GLLB-SC gives w-boron nitride (-1.2% uniaxial strain along [1-100]) a conduction-band effective mass of 0.43 mₑ. DFT-r2SCAN predicts that tetragonal strontium bismuth tantalum oxide (SrBi2Ta2O9) in I4/mmm, no. 139 (-3% biaxial strain in the (001) plane, other dimensions held) has a conduction-band effective mass of 0.43 mₑ. DFT-r2SCAN predicts that In2Al3B3N8 in Pm has a conduction-band effective mass of 0.33 mₑ. DFT-PBE gives ScPb2TaO6 in Pmm2 (+2% uniaxial strain along [001], other dimensions held) a conduction-band effective mass of 0.36 mₑ. PBE+D3(BJ) predicts that Ge3Si3N8 in C2 has a conduction-band effective mass of 0.37 mₑ. RPBE gives tetragonal ScSi2TaO8 in I-4, no. 82 (remark: doubtful) a conduction-band effective mass of 5.28 mₑ. GFN1-xTB (tight binding) gives SnSi5C6 in P3m1 (+2.25% biaxial strain in the (0001) plane) a conduction-band effective mass of 0.80 mₑ. rVV10 gives monoclinic SnGe4SeTe4 in Cm, no. 8 (-2% biaxial strain in the (100) plane) a conduction-band effective mass of 0.21 mₑ. DFT-r2SCAN gives tetragonal strontium bismuth niobium oxide (Sr2BiNbO6) in I4/m, no. 87 a conduction-band effective mass of 0.60 mₑ. mBJ predicts that Ca3HfTiO7 in I4mm has a conduction-band effective mass of 0.92 mₑ. DFT (LDA) predicts that monoclinic SnGe3Se4 in Pm, no. 6 (+0.75% biaxial strain in the (001) plane) (remark: doubtful) has a conduction-band effective mass of 0.24 mₑ. DFT-PBEsol gives monoclinic Ga8P3As5 in P2, no. 3 (-0.75% uniaxial strain along [100]) a conduction-band effective mass of 0.06 mₑ. rev-vdW-DF2 predicts that In2SeS in P3m1 (at 4.5 GPa) has a conduction-band effective mass of 0.09 mₑ. rev-vdW-DF2 gives monoclinic barium tin oxide (BaSn3O4) in Cm, no. 8 (on the lattice of PbSn3O4) a conduction-band effective mass of 0.78 mₑ. optB88-vdW gives orthorhombic InB3N3As in Pmm2, no. 25 a conduction-band effective mass of 0.57 mₑ. DFT-PBE predicts that tetragonal sodium aluminum telluride (NaAlTe2) in I4/mcm, no. 140 has a conduction-band effective mass of 0.28 mₑ.